With DFT-PBEsol, we obtain for Mn2Pd4InSn (R-3m) (ferromagnetic (10-10) planes stacked antiferromagnetically) a net spin moment of 0.00 μB per atom.

Calculations on Ba2Sr2Se3Te (I4/mmm) with DFT (LDA) yield a calculated smallest valence-to-conduction band gap at the same k-point of 1.708 eV.

With DFT-PBEsol, we obtain for KLiZn3O4 (Cm) a calculated band gap E_g of 1.58 eV.

With HSE06+D3(BJ), we obtain for Sn5SSe5Te4 (P3m1) ((0001)-plane biaxial strain: +2%, cell clamped out of plane) a calculated band gap E_g of 0.00 eV.

With DFT-PBEsol, we obtain for Ba2OHI (P1) (remark: doubtful: it relaxed to a cell whose proportions differ from the given one's by over 8%) a mean atomic volume of 28.6 Å3/atom.

Calculations on C8H14O4 (P1) (at 0.5 GPa) with SOGGA11 (remark: doubtful) yield a harmonic mean of the directional hole effective masses of 5.925 m₀.

With vdW-DF-cx, we obtain for InCuGaF6 (P312) (remark: doubtful: a missing or small moment may come from starting with too little spin, or none) an average DOS within approximately ±0.2 eV of the Fermi level of 0.386 states/eV per atom.

With r2SCAN+rVV10, we obtain for Zr2TiTaS8 (P-3m1) an average DOS within approximately ±0.4 eV of the Fermi level of 0.306 states/eV per atom.

With DFT (LDA), we obtain for Si2SO3 (C2) (C2-type order, 38% pairs of dissimilar atoms) a calculated band gap E_g of 4.55 eV.

Calculations on NbWCo8 (P4/m) with DFT-PBEsol yield a mean atomic volume of 11.3 Å3/atom.

Calculations on Cd3SbI3 (Pm-3m) with DFT-PBEsol yield an enthalpy of formation of -0.38 eV atom⁻¹.

With DFT-PBEsol, we obtain for Cd3MgSe4 (R3m) a Debye temperature from elastic wave velocities of 192.1 K.

Calculations on RuCo2NiAl2 (P3m1) (at 5 GPa) with DFT-r2SCAN yield a net spin moment of 0.41 μB per atom.

Calculations on Cd4Mg3ZnS2Te6 (Cm) (sheared by +4.5% between the [010] and [100] axes) with DFT-r2SCAN yield a harmonic mean of the directional hole effective masses of 0.377 m₀, a strain energy E_s of 2.530 meV per atom and a tangential stress of 0.579 GPa.

With DFT-r2SCAN, we obtain for ferric antimonate (I41md) (remark: doubtful: a missing or small moment may come from starting with too little spin, or none) a highest spin moment of any atom of 2.831 μ_B and a median photon energy of the optical transitions of 1.558 eV.

With DFT (LDA), we obtain for nickel(II) perrhenate (P-3) (↑↑↓ spin order) a net spin moment of 0.06 μB per atom.

With DFT-PBEsol, we obtain for AuCu (Pm-3m) (+2.4% biaxial strain in the (001) plane) an average DOS within approximately ±0.2 eV of the Fermi level of 0.305 states/eV per atom, a Fermi velocity averaged over the Fermi surface of 10.51 10⁵ m/s and an average of the two in-plane principal stresses (tension taken as positive) of -0.059 GPa.

With HSE12s, we obtain for Sb4SSe5 (C2/m) (-3.6% biaxial strain parallel to (001)) an average DOS within approximately ±0.2 eV of the Fermi level of 0.144 states/eV per atom.

Calculations on LiSc2BiO6 (R3) with DFT-HSE06 yield an average electron effective mass of 0.76 m₀.

With DFT-PBEsol, we obtain for Nb2VCr (P4/mmm) an average DOS within approximately ±0.2 eV of the Fermi level of 1.372 states/eV per atom, a Fermi velocity averaged over the Fermi surface of 4.044 10⁵ m/s, an arithmetic mean of the Voigt and Reuss shear moduli of 29.62 GPa, a polycrystalline Young's modulus (Hill) of 84.71 GPa, a C11 of 310.0 GPa and a C12 of 153.4 GPa.

With DFT-r2SCAN, we obtain for MgSc2SiSe6 (R-3) a mean atomic volume of 22.8 Å3/atom.

With DFT (LDA), we obtain for InGa5AsBi5 (P3m1) (remark: doubtful: it includes the strain energy of another functional's geometry) an enthalpy of formation of 0.01 eV atom⁻¹.

Calculations on Sr4ZnSi3 (Pmm2) with N12 yield a mean atomic volume of 27.2 Å3/atom.

With DFT-PBEsol, we obtain for FeCoNi6 (Cmcm) a mean atomic volume of 10.5 Å3/atom.